When NaCdI3 (C2/m) is calculated with rVV10, the average volume per atom is 36.7 Å^3/atom.